First-principles data

crystal, space group, case, theory, remark, result
cleavage of the bond between Al and one CH3CH(CH2)CH3 ligand in Al(CH3CH(CH2)CH3)2(Me-amd)* yielding Al(CH3CH(CH2)CH3)(Me-amd)* and CH3CH(CH2)CH3* on the Al/Sc termination of Al3Sc(111), -, "Me-amd: N,N'-dimethylacetamidinate", harmonic transition-state theory on optB88-vdW//rev-vdW-DF2, the same calculation in rev-vdW-DF2 missed its lab check on barriers, log10 of the probability of reaction per surface impingement from the gas at 300 °C -0.3
subsurface P_i below the stepped Rh(211) surface, -, "1.4 P atoms/nm², lowest-energy site 2.15–4.3 Å below the surface", rev-vdW-DF2, "a host atom moved far off its site; metastable, as a structure with a displaced host atom lies lower", "lowest of the three vibrational frequencies of P (host atoms fixed) 244 cm^-1; middle of three vibrational eigenfrequencies with only the P atom free to move 294 cm^-1; P vib. freq. (fixed host, max. of 3 modes) 460 cm^-1"
zinc-blende SiGe, F-43m, "Nb on Si's site, an ordered alloy, charge -1, spin 1, about Td symmetry", hybrid DFT (HSE06), -, net spin magnetization summed over all Ge sites 0.21 electrons; net spin magnetization summed over all Nb sites 1.61 electrons; net spin magnetization summed over all Si sites 0.18 electrons
clean GaN(10-10) surface, -, "Si atom (in Cl2HSi; bonded to H and 2 Cl, and to N of the surface) of reacted SiHCl3 (split into Cl2HSi (on Ga and N) and Cl (on Ga)), adsorbed at an areal density of 1.01/nm²", r2SCAN ΔSCF on r2SCAN+rVV10 geometries, not checked against measurements; other products may be lower, Si 2p3/2 XPS chemical shift with respect to Si bound to H and 3 Cl in gas-phase SiHCl3 -2.03 eV; initial-state Si 2p3/2 core-level shift vs. Si bonded to H and 3 Cl in gas-phase SiHCl3 -0.46 eV; final-state (screening) contribution to the Si 2p3/2 binding-energy shift relative to Si bonded to H and 3 Cl in gaseous SiHCl3 -1.57 eV
nonpolar orthorhombic Pbcn polymorph of HfO2 at cation fractions of 6.25% Sc and 3.12% W, -, "σ = 0, single SQS configuration, Hf29Sc2WO64", r2SCAN+rVV10, not checked against measurements, shortest lattice parameter of the pseudocubic cell 4.888 Å; length of the middle pseudocubic axis 5.199 Å; maximum pseudocubic lattice parameter 5.713 Å
clean Si(001)-2×1, -, "band of the wag of GeH2 bonded to C and Si (mixed with the rock of CH3 bonded to Ge; one mode per cell) at the reacting site after the step GeH3CH3(g) → GeH2CH3* + H* (at the two atoms of one dimer (bare Si and bare Si)), 2.4 nm² cell", DFT (PBEsol), "not checked against measurements; the product may have lower forms; rough, from few k-points", IR intensity per cell summed over both in-plane directions 35 km/mol
atomic S on the Nb(110) surface, -, "1.6 S atoms/nm², most stable site", BEEF-vdW on rescaled rev-vdW-DF2 geometries, the same calculation in rev-vdW-DF2 missed its lab check on pure metals, E_ads(S) vs. H2S(g) − H2(g) (exothermic if < 0) -3.21 eV
gaseous Mo(PMe3), -, name: (trimethylphosphine)molybdenum, B2GP-PLYP-D3(BJ)//ωB97X-D3(BJ), not checked against measurements, anion vertical detachment energy (anion consists of loosely bound fragments) 0.68 eV
pristine AlN(10-10), -, "ordered monolayer of the phosphonic acid C6H2F5O3P (R-PO(OH)2 → RPO3H* + H*, R = pentafluorophenyl, H* on a surface anion), molecular coverage 4.32 nm⁻², 2 per periodic cell", rev-vdW-DF2, "this kind of calculation missed its lab check; such changes were mostly too negative; protons moved, so the layer isn't quite the equation's product; the molecules pull a cation off the surface, and may etch it", "ΔΦ (vacuum level shift, no band bending) 0.81 eV"
a shorted capacitor of tetragonal (P4mm) BaTiO3 (001) between VN(001) electrodes, -, "16 cation planes thick, ending in TiO2 below and BaO above, rock-salt VN strained to fit the film, abrupt single-domain model", LDA on r2SCAN+rVV10 geometries, "not checked against measurements; carriers spilled into the film in r2SCAN+rVV10, so barriers and fields reflect a pinned band edge, not the interface; such voltages were far off in lab checks, mostly with the wrong sign", "built-in voltage V_bi (top minus bottom electron barrier, D = 0) -0.11 V"
the gas-phase abstraction ReCl5 + SiCl3 → ReCl4 + SiCl4, -, -, PW6B95-D3(BJ)//ωB97X-D3(BJ), the same calculation in ωB97M-V missed its lab check on transition metals' reaction enthalpies; strong spin-orbit coupling is left out, Δ_rH(298 K) -183.9 kJ/mol
O interstitial near the amorphous Al2O3/amorphous In3GaZn2O8 interface, -, "2.5 Å into the amorphous In3GaZn2O8 from interface 2, bonded to 1 Ga + 2 In + 1 Zn at charge +1, bonded to 3 In + 1 Zn at charge -2", TASK, one site in one model; not converged with the cell's size; the same calculation in HSE06 missed its lab check, "effective electron correlation energy, U_eff, of the defect in charge state -1 -0.49 eV"